DFT results

[PBE0-D3(BJ)] the gas-phase reaction Ga(SiH3)Cl2 → GaCl2 + SiH3 (remark: not checked against measurements): enthalpy of bond dissociation at 298 K = 278.0 kJ/mol, ΔS_rxn at 298 K and 1 bar = 141 J/(mol K)
[ωB97M(2)//PBE0-D3(BJ)] the gas-phase reaction Ru(CO)3(tBu-dad) → Ru(CO)3 + tBu-dad, tBu-dad: 1,4-di-tert-butyl-1,4-diazabutadiene (remark: not checked against measurements): enthalpy of bond dissociation at 298 K = 284.2 kJ/mol
[ωB97M(2)//PBE0-D3(BJ)] gas-phase reaction CrO2(NH2)2 → CrO2(NH2) + NH2 (remark: not checked against measurements): enthalpy of bond dissociation at 298 K = 306.8 kJ/mol
[ωB97M-V//PBE0-D3(BJ)] gas-phase reaction NbCl4(OEt) → NbCl4 + OEt (remark: not checked against measurements; unsure, as CCSD(T) disagrees): enthalpy of bond dissociation at 298 K = 305.3 kJ/mol, Gibbs free energy of reaction at 298 K and 1 bar = 249 kJ/mol, Gibbs free energy of reaction at 500 K and 1 bar = 210 kJ/mol, Gibbs free energy of reaction at 700 K and 1 bar = 171 kJ/mol
[ωB97M(2)//PBE0-D3(BJ)] gas-phase reaction Pd(CO)3 → Pd(CO)2 + CO (remark: not checked against measurements): enthalpy of bond dissociation at 298 K = 74.8 kJ/mol
[CCSD(T)//PBE0-D3(BJ)] gas-phase reaction CoF3 → CoF2 + F (remark: a large T1 diagnostic; the program warned about an electronic state): enthalpy of bond dissociation at 298 K = 314.5 kJ/mol
[ωB97M-V//PBE0-D3(BJ)] the gas-phase reaction YCp2(vinyl) → YCp2 + vinyl (remark: not checked against measurements): enthalpy of bond dissociation at 298 K = 353.3 kJ/mol, Gibbs free energy of reaction at 298 K and 1 bar = 302 kJ/mol, Gibbs free energy of reaction at 500 K and 1 bar = 266 kJ/mol, Gibbs free energy of reaction at 700 K and 1 bar = 231 kJ/mol
[ωB97M(2)//PBE0-D3(BJ)] gas-phase reaction Se(SiH3)2 → Se(SiH3) + SiH3: enthalpy of bond dissociation at 298 K = 324.7 kJ/mol
[ωB97M(2)//PBE0-D3(BJ)] gas-phase reaction Ga(iBu)Cl2 → GaCl2 + iBu (remark: not checked against measurements): enthalpy of bond dissociation at 298 K = 311.6 kJ/mol
[CCSD(T)//PBE0-D3(BJ)] the gas-phase reaction InPhCl2 → InCl2 + Ph (remark: not checked against measurements): enthalpy of bond dissociation at 298 K = 305.7 kJ/mol
[CCSD(T)//PBE0-D3(BJ)] the gas-phase reaction GaCl3(PMe3) → GaCl3 + PMe3: enthalpy of bond dissociation at 298 K = 144.4 kJ/mol
[ωB97M-V//PBE0-D3(BJ)] the gas-phase reaction FeCpI(CO)2 → FeCp(CO)2 + I (remark: unsure, as CCSD(T) disagrees): enthalpy of bond dissociation at 298 K = 188.3 kJ/mol, Gibbs free energy of reaction at 298 K and 1 bar = 146 kJ/mol, Gibbs free energy of reaction at 500 K and 1 bar = 116 kJ/mol, Gibbs free energy of reaction at 700 K and 1 bar = 86 kJ/mol
[CCSD(T)//PBE0-D3(BJ)] gas-phase reaction Sr(dmap)2 → Sr(dmap) + dmap, dmap: 1-dimethylamino-2-propoxo (remark: not checked against measurements): enthalpy of bond dissociation at 298 K = 452.9 kJ/mol
[r²SCAN-D4//PBE0-D3(BJ)] gas-phase reaction FeCpCl(CO)2 → FeCl(CO)2 + Cp (remark: not checked against measurements; a ground state's spin is unsure): enthalpy of bond dissociation at 298 K = 301.9 kJ/mol
[ωB97M-V//PBE0-D3(BJ)] gas-phase reaction SnMe3Et → SnMe3 + Et: enthalpy of bond dissociation at 298 K = 273.6 kJ/mol, Gibbs free energy of reaction at 298 K and 1 bar = 220 kJ/mol, Gibbs free energy of reaction at 500 K and 1 bar = 182 kJ/mol, Gibbs free energy of reaction at 700 K and 1 bar = 145 kJ/mol
[r²SCAN-D4//PBE0-D3(BJ)] gas-phase reaction SnCl3(NEtMe) → SnCl3 + NEtMe (remark: not checked against measurements): enthalpy of bond dissociation at 298 K = 215.4 kJ/mol
[PBE0-D3(BJ)] the gas-phase reaction Mg(acac)2(py) → Mg(acac)2 + pyridine, acac: acetylacetonato, py: pyridine (remark: not checked against measurements): enthalpy of bond dissociation at 298 K = 60.3 kJ/mol, ΔS_rxn at 298 K and 1 bar = 158 J/(mol K)
[ωB97M-V//PBE0-D3(BJ)] gas-phase reaction SiEt(NMe2)3 → SiEt(NMe2)2 + NMe2 (remark: not checked against measurements): enthalpy of bond dissociation at 298 K = 413.9 kJ/mol, Gibbs free energy of reaction at 298 K and 1 bar = 353 kJ/mol, Gibbs free energy of reaction at 500 K and 1 bar = 311 kJ/mol, Gibbs free energy of reaction at 700 K and 1 bar = 270 kJ/mol
[CCSD(T)//PBE0-D3(BJ)] the gas-phase reaction InCl3(OMe2) → InCl3 + Me2O: enthalpy of bond dissociation at 298 K = 102.0 kJ/mol
[ωB97M(2)//PBE0-D3(BJ)] gas-phase reaction HfCl3(OMe) → HfCl2(OMe) + Cl (remark: not checked against measurements): enthalpy of bond dissociation at 298 K = 508.8 kJ/mol
[ωB97M(2)//PBE0-D3(BJ)] gas-phase reaction ZrI(OMe)3 → Zr(OMe)3 + I (remark: not checked against measurements): enthalpy of bond dissociation at 298 K = 361.4 kJ/mol
[ωB97M(2)//PBE0-D3(BJ)] gas-phase reaction SbH2(OEt) → SbH2 + OEt (remark: not checked against measurements): enthalpy of bond dissociation at 298 K = 276.1 kJ/mol
[ωB97M-V//PBE0-D3(BJ)] gas-phase reaction FeCpH(CO)2 → FeCp(CO)2 + H (remark: not checked against measurements; unsure, as CCSD(T) disagrees): enthalpy of bond dissociation at 298 K = 259.1 kJ/mol, Gibbs free energy of reaction at 298 K and 1 bar = 222 kJ/mol, Gibbs free energy of reaction at 500 K and 1 bar = 196 kJ/mol, Gibbs free energy of reaction at 700 K and 1 bar = 169 kJ/mol
[ωB97M(2)//PBE0-D3(BJ)] gas-phase reaction Be(OH)2 → Be(OH) + OH (remark: not checked against measurements): enthalpy of bond dissociation at 298 K = 568.4 kJ/mol
[ωB97M(2)//PBE0-D3(BJ)] gas-phase reaction BBr3(AsH3) → BBr3 + AsH3 (remark: this method missed its lab check): enthalpy of bond dissociation at 298 K = 14.3 kJ/mol
[ωB97M-V//PBE0-D3(BJ)] the gas-phase reaction SnH3Me → SnH2Me + H: enthalpy of bond dissociation at 298 K = 318.3 kJ/mol, Gibbs free energy of reaction at 298 K and 1 bar = 281 kJ/mol, Gibbs free energy of reaction at 500 K and 1 bar = 255 kJ/mol, Gibbs free energy of reaction at 700 K and 1 bar = 228 kJ/mol
[PBE0-D3(BJ)] the gas-phase reaction BMe2(OMe) → BMe2 + OMe (remark: not checked against measurements): enthalpy of bond dissociation at 298 K = 543.8 kJ/mol, ΔS_rxn at 298 K and 1 bar = 178 J/(mol K)
[ωB97M(2)//PBE0-D3(BJ)] gas-phase reaction InFCl2 → InFCl + Cl (remark: not checked against measurements): enthalpy of bond dissociation at 298 K = 356.1 kJ/mol
[ωB97M-V//PBE0-D3(BJ)] gas-phase reaction GeF4(NCMe) → GeF4 + MeCN, NCMe: acetonitrile (remark: not checked against measurements): enthalpy of bond dissociation at 298 K = 28.6 kJ/mol, Gibbs free energy of reaction at 298 K and 1 bar = -9 kJ/mol, Gibbs free energy of reaction at 500 K and 1 bar = -37 kJ/mol, Gibbs free energy of reaction at 700 K and 1 bar = -65 kJ/mol
[r²SCAN-D4//PBE0-D3(BJ)] the gas-phase reaction RuCl → Ru + Cl (remark: not checked against measurements; spin-orbit coupling is treated only roughly): enthalpy of bond dissociation at 298 K = 352.8 kJ/mol
[ωB97M(2)//PBE0-D3(BJ)] gas-phase reaction Ga(OiPr) → Ga + OiPr (remark: not checked against measurements): enthalpy of bond dissociation at 298 K = 409.0 kJ/mol
[CCSD(T)//PBE0-D3(BJ)] gas-phase reaction GaMe2(nBu) → GaMe2 + nBu (remark: not checked against measurements): enthalpy of bond dissociation at 298 K = 307.4 kJ/mol